First-principles data

- amorphous InGaZnO4 with 6.9 OH/nm², band of the Ti-O stretch of OH bonded to Ga and Ti (mixed with the Ga-O stretch of O bonded to Ga and Ti; one mode per cell) at the reacting site after the step O-H* + TiCl4 → O-TiCl3* + HCl, lateral cell size 1.2 nm²: rev-vdW-DF2 (remark: not checked against measurements; one small patch, and a learned potential made the glass; the product may have lower forms) infrared intensity (per cell, field normal to the surface) 40 km/mol